| Crystal | System | Method | Remark | ¹⁷O C_Q [MHz] | EFG tensor asymmetry |
|---|---|---|---|---|---|
| amorphous form of InGaZnO₄ | O atom (bonded to 2 In and 2 Ga at 1.87 to 2.45 Å), no defects, quench #4 | r2SCAN | such values missed their lab check; a learned potential made the glass; the sign means little, as η is near 1 | 2.37 | 0.99 |